Simulation summary

Y₆Mg₅Ag in Cmmm, No. 65 by r²SCAN -> volume-normalized absorption cross section of a small nanosphere in water (400–700 nm) 21 μm²/μm³, volume-normalized absorption cross section of a small nanosphere in water (700–1350 nm) 7.3 μm²/μm³
BaPt₃Ge₂ in C2/m, No. 12 by r²SCAN -> volume-normalized absorption cross section of a small nanosphere in water (400–700 nm) 21 μm²/μm³, volume-normalized absorption cross section of a small nanosphere in water (700–1350 nm) 5.5 μm²/μm³
Ca₂Ag₄In₃ in P3̄m1, No. 164 by r²SCAN -> volume-normalized absorption cross section of a small nanosphere in water (400–700 nm) 18 μm²/μm³, volume-normalized absorption cross section of a small nanosphere in water (700–1350 nm) 3.3 μm²/μm³
Ba₂CaPd₄Bi₃ in P4̄m2, No. 115 by r2SCAN+rVV10 -> volume-normalized absorption cross section of a small nanosphere in water (400–700 nm) 20 μm²/μm³, volume-normalized absorption cross section of a small nanosphere in water (700–1350 nm) 7.6 μm²/μm³
Y₆SiAs₂Se₃ in C2/m, No. 12 by r²SCAN -> volume-normalized absorption cross section of a small nanosphere in water (400–700 nm) 12 μm²/μm³, volume-normalized absorption cross section of a small nanosphere in water (700–1350 nm) 16 μm²/μm³
La2CuGa3Al4 in P-4m2 by r²SCAN -> volume-normalized absorption cross section of a small nanosphere in water (400–700 nm) 11 μm²/μm³, volume-normalized absorption cross section of a small nanosphere in water (700–1350 nm) 4.0 μm²/μm³
PaTcSiH₂ in Cmcm, No. 63 by r²SCAN -> volume-normalized absorption cross section of a small nanosphere in water (400–700 nm) 16 μm²/μm³, volume-normalized absorption cross section of a small nanosphere in water (700–1350 nm) 4.8 μm²/μm³
Mg8Au2Ga in Immm by r²SCAN -> volume-normalized absorption cross section of a small nanosphere in water (400–700 nm) 10 μm²/μm³, volume-normalized absorption cross section of a small nanosphere in water (700–1350 nm) 4.5 μm²/μm³